ωB97M-V/SMD//B3LYP-D4 run on Ta–O bond cleavage in TaO(OH)2-OTaO(OH)2 (a cluster model of Ta2O5) by HF2⁻ in aqueous solution, 1 further explicit water, etchant at 1 M, pathway in which the metal is attacked first by the new group (remark: this method missed its lab check; the metal has fewer neighbors than in many solids, so may react far more easily than its film; the metal may hold too few waters; with so few waters the barrier may be far off; ωB97M-V's barriers on metals are below measured ones; forms with a further bridge, which can be much lower, were left out) finished: Gibbs free energy of activation ΔG‡ at 25 °C for the greatest climb from the reactants or any previously reached minimum = 60.5 kJ mol⁻¹, log10 of the reaction rate per bond in 1/s from the Eyring equation at 25 °C with 1 M etchant = 2.2
ωB97X-D3(BJ) run on gaseous MgH(NiPr2), name: (diisopropylamido)hydridomagnesium finished: magnesium–hydrogen distance (centre to ligand) = 1.701 Å, distance between the magnesium and nitrogen atoms = 1.908 Å, bond angle ∠(H–Mg–N) = 180 °